Calculated properties

Q: What does PET-OMat-S (machine-learned potential) give for Co4Ni2AlIn5 (I4/mmm) (remark: doubtful: the cell and its end members may not have kept one structure)?
A: The E_mix (ref. Co2NiAl3 and Co2NiIn3, both P4/mmm) is 29.87 meV atom⁻¹.

Q: What does PBEsol give for Al3Co4In3Ni2 (I4/mmm, No. 139)?
A: The E_mix (ref. Co2NiAl3 and Co2NiIn3, both P4/mmm) is 79.30 meV atom⁻¹, the isotropic Poisson ratio (VRH) is 0.348, the aggregate compressional wave velocity V_P is 5.377 km/s, the transverse elastic wave velocity in the polycrystal is 2.598 km/s and the elastic-constant Debye temperature T_D is 368.3 K.